Computed values

SevenNet-l3i5 (machine-learned potential) predicts that GeMoSi (P4/mmm) has an elastic constant C44 of 85.72 GPa.
GGA-PBE predicts that InN2Sc (P3m1) (remark: doubtful) has a mh* (harmonic average over directions) of 0.602 mₑ.